Computed values

tetragonal GaAl<sub>2</sub>PAs<sub>2</sub> in I-4m2, tetragonal was studied in PBEsol, where its transverse speed of sound in a polycrystal equals 3.342 km/s and its elastic Debye temperature equals 395.0 K.
Within PBEsol, monoclinic LiNb<sub>3</sub>O<sub>8</sub> in C2/c, monoclinic is found to have a transverse speed of sound in a polycrystal of 3.348 km/s and an elastic Debye temperature of 492.7 K.
monoclinic Na<sub>2</sub>SnZrSeS<sub>3</sub> in Pm, monoclinic was studied in PBEsol, where its transverse speed of sound in a polycrystal equals 2.644 km/s and its elastic Debye temperature equals 310.5 K.
triclinic ZnIn<sub>3</sub>AsTe<sub>4</sub> in P1, triclinic was studied in HSE06, where its transverse speed of sound in a polycrystal equals 1.817 km/s and its elastic Debye temperature equals 186.9 K.
triclinic HfScAu<sub>8</sub>Zn<sub>2</sub> in P-1, triclinic was studied in PET-OMat-S (machine-learned potential), where its transverse speed of sound in a polycrystal equals 1.456 km/s and its elastic Debye temperature equals 187.1 K.
tetragonal SrCaMo<sub>2</sub>O<sub>8</sub> in I-4, tetragonal was studied in LDA, where its transverse speed of sound in a polycrystal equals 2.766 km/s and its elastic Debye temperature equals 392.6 K.
Sr4Te2Br3Cl in Cm was studied in PET-OMat-S+D3(BJ) (machine-learned potential), where its transverse speed of sound in a polycrystal equals 1.659 km/s and its elastic Debye temperature equals 170.7 K.
Within PBEsol, orthorhombic AgHg<sub>2</sub>BSe<sub>3</sub>S in Pmn2<sub>1</sub>, orthorhombic is found to have a transverse speed of sound in a polycrystal of 1.659 km/s and an elastic Debye temperature of 196.6 K.
Cd3Hg3S2Se4 in P1 was studied in PBEsol, where its transverse speed of sound in a polycrystal equals 1.505 km/s and its elastic Debye temperature equals 167.8 K.
tetragonal In<sub>4</sub>Sn<sub>2</sub>SeS in I-4, tetragonal was studied in PET-OMAD-S (machine-learned potential), where its transverse speed of sound in a polycrystal equals 1.599 km/s and its elastic Debye temperature equals 169.4 K.
Within PBEsol, rhombohedral Zr<sub>3</sub>Te<sub>2</sub>Se in R32, rhombohedral is found to have a transverse speed of sound in a polycrystal of 2.957 km/s and an elastic Debye temperature of 348.6 K.
Ti3MnFe2 in P4/mmm was studied in PBEsol, where its transverse speed of sound in a polycrystal equals 3.600 km/s and its elastic Debye temperature equals 516.4 K.
Within PBEsol, Cd3BeSeTe3 in Pmm2 is found to have a transverse speed of sound in a polycrystal of 1.786 km/s and an elastic Debye temperature of 193.5 K.
Within PBEsol, orthorhombic SnGeSi<sub>4</sub> in Imm2, orthorhombic is found to have a transverse speed of sound in a polycrystal of 3.654 km/s and an elastic Debye temperature of 426.6 K.
Within PBEsol, triclinic GaSbSSe<sub>3</sub> in P1, triclinic is found to have a transverse speed of sound in a polycrystal of 1.218 km/s and an elastic Debye temperature of 134.5 K.
Within PBEsol, triclinic ordered SrAs<sub>0.25</sub>P<sub>2.75</sub> in P1, triclinic is found to have a transverse speed of sound in a polycrystal of 2.348 km/s and an elastic Debye temperature of 275.6 K.
monoclinic Mg<sub>3</sub>Sn<sub>2</sub>ZnO<sub>6</sub> in Pm, monoclinic was studied in r2SCAN+rVV10, where its transverse speed of sound in a polycrystal equals 3.164 km/s and its elastic Debye temperature equals 451.9 K.
In4P3As in P3m1 was studied in PBEsol+D3, where its transverse speed of sound in a polycrystal equals 2.436 km/s and its elastic Debye temperature equals 273.8 K.
monoclinic Ag<sub>2</sub>AlInO<sub>4</sub> in C2/m, monoclinic was studied in r2SCAN, where its transverse speed of sound in a polycrystal equals 2.563 km/s and its elastic Debye temperature equals 366.8 K.
monoclinic InGaSSe<sub>2</sub> in Cc, monoclinic was studied in PBEsol, where its transverse speed of sound in a polycrystal equals 1.846 km/s and its elastic Debye temperature equals 207.3 K.
Within PET-OMAD-S (machine-learned potential), cubic ordered Mg<sub>2</sub>Sn<sub>0.25</sub>Ge<sub>0.75</sub> in Pm-3m, cubic is found to have a transverse speed of sound in a polycrystal of 3.107 km/s and an elastic Debye temperature of 363.1 K.
monoclinic GeZrSnO<sub>6</sub> in Cm, monoclinic was studied in PBEsol, where its transverse speed of sound in a polycrystal equals 3.135 km/s and its elastic Debye temperature equals 454.8 K.
Within PET-OMat-S (machine-learned potential), monoclinic CsRbAu<sub>2</sub>Te<sub>2</sub>Se<sub>4</sub> in C2, monoclinic is found to have a transverse speed of sound in a polycrystal of 0.975 km/s and an elastic Debye temperature of 98.62 K.
Within PBEsol, Al2Si2SO5 in Cm is found to have a transverse speed of sound in a polycrystal of 4.935 km/s and an elastic Debye temperature of 717.6 K.
Within r2SCAN, CsRb3Pb4I12 in Pm is found to have a transverse speed of sound in a polycrystal of 1.104 km/s and an elastic Debye temperature of 103.3 K.
Within PBEsol, SmSb2O4Br in P4/mmm is found to have a transverse speed of sound in a polycrystal of 2.518 km/s and an elastic Debye temperature of 329.2 K.
Within r2SCAN, orthorhombic SnGe<sub>2</sub>SiO<sub>8</sub> in Immm, orthorhombic is found to have a transverse speed of sound in a polycrystal of 4.665 km/s and an elastic Debye temperature of 725.5 K.
Within r2SCAN, Ga2Al3P5 in C2 is found to have a transverse speed of sound in a polycrystal of 4.210 km/s and an elastic Debye temperature of 509.3 K.
Within PBEsol, triclinic ScPOTeSe<sub>2</sub> in P1, triclinic is found to have a transverse speed of sound in a polycrystal of 1.499 km/s and an elastic Debye temperature of 170.8 K.
Within MACE-MPA-0 (machine-learned potential), cubic BaCaY<sub>4</sub>O<sub>8</sub> in F-43m, cubic is found to have a transverse speed of sound in a polycrystal of 2.908 km/s and an elastic Debye temperature of 376.8 K.
MgBe3Se4 in P63mc was studied in PBEsol, where its transverse speed of sound in a polycrystal equals 2.910 km/s and its elastic Debye temperature equals 361.8 K.
Within r2SCAN, orthorhombic Au<sub>2</sub>Cd in Immm, orthorhombic is found to have a transverse speed of sound in a polycrystal of 1.143 km/s and an elastic Debye temperature of 146.3 K.